With r2SCAN, we obtain for a neutral C vacancy in Si3C in Cmcm (32-atom cell) a N(E) within ~0.4 eV of EF of 0.124 states/eV per atom. With r2SCAN+SOC, we obtain for a neutral Th vacancy in ThIrSi3 in I4mm (25-atom cell) a N(E) within ~0.4 eV of EF of 0.312 states/eV per atom. With HISS, we obtain for C_N in Sc3N2 (scandium nitride) in P-3m1, no. 164 (1 of 14 replaced) a N(E) within ~0.4 eV of EF of 0.284 states/eV per atom. With PBEsol, we obtain for neutral V_Ta (site 2 of 3) in HfTa5C6 (hafnium tantalum carbide) in P-3m1, no. 164 (supercell of 48 atoms) a N(E) within ~0.4 eV of EF of 0.282 states/eV per atom. With HISS, we obtain for Cu substituting for Ni in NiP2 in Pnnm (1 in 8) a N(E) within ~0.4 eV of EF of 0.170 states/eV per atom. With PBEsol, we obtain for intermetallic Mo2RhAl in P4/mmm, no. 123 a N(E) within ~0.4 eV of EF of 0.751 states/eV per atom. Calculations on a neutral Al-on-Fe antisite in WFe4Al in F-43m (24-atom cell) with SCAN yield a N(E) within ~0.4 eV of EF of 0.616 states/eV per atom, an electron spin polarization in an energy window around EF of 6.37 %, a net spin magnetic moment per cell of 27.52 Bohr magnetons and a largest single-site spin moment (m_max) of 2.241 Bohr magnetons. Calculations on a neutral Zn-on-V antisite in V2Ir3Zn in P4/mmm (24-atom cell) with HISS yield a N(E) within ~0.4 eV of EF of 0.458 states/eV per atom.